the gas-phase dissociative ionization e⁻ + BEt2Cl → BEt2⁺ + Cl + 2 e⁻ / ωB97M-V//ωB97X-D3(BJ) (remark: not checked against measurements) / thermodynamic threshold energy at 0 K 11.18 eV
gas-phase ligand exchange WH2Cp2 + Al(CH3)2Cl → WHCp2Cl + AlH(CH3)2 / PBE0-D3(BJ)//ωB97X-D3(BJ) (remark: not checked against measurements; the saddle lies below the separated products) / singlet TS enthalpy relative to isolated reactants (T = 298 K) 95.8 kJ/mol
Ru (ruthenium) (P63/mmc, No. 194), Rh substituting for Ru at the basal ⟨a⟩ edge dislocation, dislocation with 1/3⟨11-20⟩ Burgers vector on the (0001) slip plane, line parallel to ⟨1-100⟩, supercell length 9.3 Å per defect along the line / DFT-PBEsol / distance between Rh and its closest neighboring atom in the bulk 2.64 Å / Löwdin atomic charge on Rh (bulk) 0.20 e
W(001)/orthorhombic Hf0.5Zr0.5O2/W(001) stack with 6.0 extra O atoms per nm², O atom (bonded to 2 Zr at 2.10 to 2.33 Å and 2 Hf at 2.15 to 2.20 Å; 4.1 Å into the orthorhombic Hf0.5Zr0.5O2 from the electrode's outer plane that the polarization points towards) in a stack / PBEsol ΔSCF on r²SCAN geometries (remark: atoms' shifts narrowly missed their lab check; one small model of the interface; the stack has a lower, rebuilt form; the shift's zero is unsure by a few tenths of an eV) / O 1s binding energy minus its mean in orthorhombic Hf0.5Zr0.5O2 at a distance of 3 to 5.5 Å from the metal 0.31 eV / initial-state part of the O 1s shift (relative to the mean line 3 to 5.5 Å from the metal in the orthorhombic Hf0.5Zr0.5O2) 0.26 eV / final-state (screening) part of the O 1s shift (relative to the mean line 3 to 5.5 Å from the metal in the orthorhombic Hf0.5Zr0.5O2) 0.05 eV